We ran r2SCAN+rVV10 on monolayer GaInS3 in the α-In2Se3 structure with atomic sequence S–Ga–S–In–S from bottom to top (the polar form is the one with its fourfold metal below, uniform polarization reversal at fixed lattice, starting with the fourfold metal below and sixfold above, s is the path length over all atoms) (remark: not checked against measurements) and found that its ΔE at s = 4.26 Å is 557.6 meV per 5-atom cell.